DFT results

With r²SCAN+U and HSE06, we obtain for Ca3CoIrO6 in C2/c a static dielectric constant of 14.3.